DFT results

Formula; Space group; System; Method; Remark; ²⁹Si isotropic hyperfine coupling constant [MHz]; A_dip(²⁹Si) (A∥ = A_iso + 2A_dip) [MHz]
α-quartz SiO2; P3221; P on Si's site, charge 0, spin 1/2, about C2 symmetry, nucleus: Si with 4 O at 1.60 to 1.62 Å, 4.5 Å from the atom with the most spin, mean of 2 alike; HSE06; "this charge is never the stable one; the isotropic part lacks core polarization"; 0.65; -0.18